Calculated properties

BLYP run on KDP-type NH6AsO4 finished: a = 7.577 Å, cell parameter along the c axis = 8.739 Å [lab value: a = 7.699 Å (298 K)]